Computed values

IGZO (InGaZnO$_{4}$) (P2/m), tungsten replacing indium adjacent to the oxygen self-interstitial, Ga and Zn ordered in rows, charge +1, on the In site with 6 O at 2.17 to 2.23 Å, atom: O with 1 W at 1.99 Å, 2 In at 2.08 Å and 4 O at 2.29 to 2.39 Å, part of the defect
functional: PBEsol ΔSCF on r²SCAN geometries
remark: such values missed their lab check
O 1s XPS chemical shift vs. the mean of all oxygen sites in the defect-free crystal: -0.05 eV

(101)-oriented alpha-cristobalite SiO$_{2}$ with 4.9 Q3 Si-OH surface sites per nm², band of the torsion of OH bonded to Si (mixed with the symmetric N-C stretch of CH3 bonded to N; the 2nd highest in wavenumber of 3 such; one mode per cell) at the reacting site after the step O-H* + SiMe2(NMe2)2 → O-SiMe(NMe2)2* + CH4, 1.6 nm² cell
functional: PBEsol
remark: not checked against measurements; the product may have lower forms; rough, from few k-points
infrared band strength per cell, summed over the two in-plane axes: 130 km/mol